First-principles data

r²SCAN gives Ru₂RhPt(110) surface [No. 99] (3.8 Å film) a D(E) averaged from about 0.2 eV below to about 0.2 eV above E_F of 1.449 states/eV per atom. GGA-PBEsol gives Sr₂GdO₄(100) surface [No. 55] (9.2 Å film) a D(E) averaged from about 0.2 eV below to about 0.2 eV above E_F of 0.680 states/eV per atom, a spin polarization near the Fermi level of 99.88 % and a maximum atom-resolved spin moment of 6.665 μB. HSE06 gives the (100) surface of BaLaAu4 [I-4m2] (4.2 Å film) a D(E) averaged from about 0.2 eV below to about 0.2 eV above E_F of 0.494 states/eV per atom. MVS predicts that Ca₂Ag(110) surface [No. 62] (5.3 Å film) (remark: doubtful) has a D(E) averaged from about 0.2 eV below to about 0.2 eV above E_F of 0.711 states/eV per atom. GGA-PBEsol predicts that ScPdGa [No. 187] has a D(E) averaged from about 0.2 eV below to about 0.2 eV above E_F of 0.588 states/eV per atom, a ⟨v_F⟩ of 4.422 10⁵ m/s, a polycrystalline shear modulus in the Voigt-Reuss-Hill approximation of 42.16 GPa, a Hill-averaged Young's modulus of 112.4 GPa, an elastic constant C11 of 219.1 GPa and an elastic constant C12 of 131.2 GPa. HSE06 gives Cr₂NiB₂(010) surface [No. 71] (10.8 Å film) a D(E) averaged from about 0.2 eV below to about 0.2 eV above E_F of 0.380 states/eV per atom. HSE06 predicts that V₅Ru₆Si(010) surface [No. 65] (19.0 Å film) has a D(E) averaged from about 0.2 eV below to about 0.2 eV above E_F of 0.682 states/eV per atom. OFR2 gives a slab cut parallel to the (101) plane of Nb₂Co (about 10 Å thick) a D(E) averaged from about 0.2 eV below to about 0.2 eV above E_F of 1.134 states/eV per atom. HSE06 predicts that Co₃Ga₂ [No. 123] (remark: doubtful: the cells may be in different spin or electronic states, so their differences needn't come from the stated change) has a D(E) averaged from about 0.2 eV below to about 0.2 eV above E_F of 0.338 states/eV per atom, a spin polarization near the Fermi level of -11.23 % and a maximum atom-resolved spin moment of 2.278 μB. BEEF-vdW predicts that Nb₄VGa₃(101) surface [No. 140] (11.1 Å film) has a D(E) averaged from about 0.2 eV below to about 0.2 eV above E_F of 0.909 states/eV per atom. r²SCAN gives a slab cut parallel to the (110) plane of MgAgBi (about 12 Å thick) a D(E) averaged from about 0.2 eV below to about 0.2 eV above E_F of 0.177 states/eV per atom. HSE06 predicts that Fe₃PtNi₂(110) surface [No. 123] (7.3 Å film) has a D(E) averaged from about 0.2 eV below to about 0.2 eV above E_F of 0.288 states/eV per atom and a maximum atom-resolved spin moment of 3.473 μB. r²SCAN gives a (0001) film of Al (about 14 Å thick) (remark: doubtful) a D(E) averaged from about 0.2 eV below to about 0.2 eV above E_F of 0.400 states/eV per atom. HSE06 predicts that CoNiCu₂(112̄0) surface [No. 160] (7.4 Å film) has a D(E) averaged from about 0.2 eV below to about 0.2 eV above E_F of 0.225 states/eV per atom, a spin polarization near the Fermi level of 18.90 % and a maximum atom-resolved spin moment of 2.283 μB. WC gives NiCu₅ [No. 164] a D(E) averaged from about 0.2 eV below to about 0.2 eV above E_F of 0.454 states/eV per atom and a maximum atom-resolved spin moment of 0.000 μB. GGA-PBEsol predicts that Mg3La3Pd2In [P-62m] has a D(E) averaged from about 0.2 eV below to about 0.2 eV above E_F of 0.630 states/eV per atom, a polycrystalline shear modulus in the Voigt-Reuss-Hill approximation of 24.87 GPa, a Hill-averaged Young's modulus of 65.46 GPa, an elastic constant C11 of 80.83 GPa, an elastic constant C12 of 38.52 GPa and an elastic constant C13 of 51.13 GPa. GGA-PBEsol gives the (10-10) surface of Zr3Pt2PdZn3 [P-62m] (6.2 Å film) a D(E) averaged from about 0.2 eV below to about 0.2 eV above E_F of 0.953 states/eV per atom. HISS predicts that LaYAgCu(110) surface [No. 99] (5.0 Å film) has a D(E) averaged from about 0.2 eV below to about 0.2 eV above E_F of 0.887 states/eV per atom. SOGGA predicts that Sc₅NiAg₄ [No. 123] has a D(E) averaged from about 0.2 eV below to about 0.2 eV above E_F of 0.846 states/eV per atom. GGA-PBEsol predicts that BaIrGa₂ [No. 166] has a D(E) averaged from about 0.2 eV below to about 0.2 eV above E_F of 0.705 states/eV per atom, a ⟨v_F⟩ of 5.191 10⁵ m/s, a polycrystalline shear modulus in the Voigt-Reuss-Hill approximation of 30.02 GPa, a Hill-averaged Young's modulus of 79.26 GPa, an elastic constant C11 of 156.1 GPa and an elastic constant C12 of 69.82 GPa. r²SCAN gives CuSn₂(111) surface [No. 225] (14.8 Å film) (remark: doubtful) a D(E) averaged from about 0.2 eV below to about 0.2 eV above E_F of 0.452 states/eV per atom. r2SCAN+SOC predicts that BaPtGe₃(100) surface [No. 107] (9.1 Å film) (remark: doubtful) has a D(E) averaged from about 0.2 eV below to about 0.2 eV above E_F of 0.404 states/eV per atom. AM05 gives Ta₂Co₂Al(100) surface [No. 127] (13.6 Å film) a D(E) averaged from about 0.2 eV below to about 0.2 eV above E_F of 0.773 states/eV per atom. WC predicts that FeAuZn(110) surface [No. 129] (8.3 Å film) has a D(E) averaged from about 0.2 eV below to about 0.2 eV above E_F of 0.675 states/eV per atom, a spin polarization near the Fermi level of -43.62 % and a maximum atom-resolved spin moment of 2.503 μB. GGA-PBEsol predicts that Ti₂W₂C₃ [No. 12] has a D(E) averaged from about 0.2 eV below to about 0.2 eV above E_F of 0.338 states/eV per atom, a polycrystalline shear modulus in the Voigt-Reuss-Hill approximation of 173.5 GPa, a Hill-averaged Young's modulus of 428.1 GPa, a ν_H of 0.234, a v_L (polycrystal) of 6.823 km s⁻¹ and a polycrystalline transverse sound velocity of 4.022 km s⁻¹. HSE06 predicts that La₂Cu₂Ga(100) surface [No. 71] (8.6 Å film) has a D(E) averaged from about 0.2 eV below to about 0.2 eV above E_F of 0.580 states/eV per atom. r²SCAN gives Zr₄C₂TeSe(112̄0) surface [No. 187] (6.9 Å film) a D(E) averaged from about 0.2 eV below to about 0.2 eV above E_F of 0.541 states/eV per atom. r2SCAN+SOC gives Ag₂CuIn₄(001) surface [No. 12] (10.5 Å film) (remark: doubtful) a D(E) averaged from about 0.2 eV below to about 0.2 eV above E_F of 0.406 states/eV per atom. mBEEF predicts that ScPd₂Ga [No. 194] has a D(E) averaged from about 0.2 eV below to about 0.2 eV above E_F of 0.615 states/eV per atom. GGA-PBEsol predicts that ordered ZrIn₀.₅Al₀.₅(110) surface [No. 123] (8.6 Å film) has a D(E) averaged from about 0.2 eV below to about 0.2 eV above E_F of 0.874 states/eV per atom. HISS gives Au₄In₂SnSb(100) surface [No. 139] (14.0 Å film) (remark: doubtful) a D(E) averaged from about 0.2 eV below to about 0.2 eV above E_F of 0.391 states/eV per atom. r2SCAN+SOC predicts that Ta3W2Mo3 [Immm] has a D(E) averaged from about 0.2 eV below to about 0.2 eV above E_F of 0.453 states/eV per atom.